DFT results

Compound & Symmetry & Functional & Remark & Bulk modulus [GPa] \\
\hline
P2S3SbY6 & C2/m & HSE06 & - & 85 \\
MoPd12 & Im-3 & PBEsol & - & 191 \\
NSc2Y & R-3m & PBEsol & - & 75 \\
TiSbSe4 & C2/m & LDA & - & 44 \\
ZnCd3Hg4Te8 & Cm & PET-OMAD-S (machine-learned potential) & - & 41 \\
RhAl2 & Fm-3m & PBEsol & - & 134 \\
ScZn2Zr & P4/mmm & PET-OMAD-S (machine-learned potential) & - & 92 \\
Al5CoCu3 & I-4m2 & PET-OMat-S (machine-learned potential) & - & 98 \\
GeScTe & P4/nmm & PET-OMat-S (machine-learned potential) & - & 64 \\
AuNbPt & Cmcm & SevenNet-l3i5 (machine-learned potential) & - & 196 \\
Ba2NiPd3P8 & P-4m2 & PET-OMat-S (machine-learned potential) & - & 92 \\
PtSiZr4 & P4/mcc & PBEsol & - & 141 \\
Rb2AgBr3Cl & Amm2 & HSE06 & - & 10 \\
In2SSe & P2/m & PBEsol & - & 33 \\
Li5Y3 & Amm2 & HSE06 & doubtful & 24 \\
BaKSb & F-43m & PET-MAD-S 1.6 (machine-learned potential) & - & 20 \\
InAlBP3 & Cm & PBEsol & - & 94 \\
Cd4HgSeTe4 & Imm2 & MACE-MPA-0+D3(BJ) (machine-learned potential) & - & 39 \\
CuMo5Nb6 & Immm & PBEsol & - & 221 \\
CuHfPd & P4/mmm & PBEsol & - & 169 \\
RuCoNiAl & I-4m2 & PBEsol & - & 212 \\
Ti4W & P2_1/m & PET-MAD-S 1.6 (machine-learned potential) & - & 117 \\
FeIr4Ru & Pmmm & MACE-MPA-0 (machine-learned potential) & - & 348 \\
AgCuHgS4Si & I-4 & PBEsol & - & 77 \\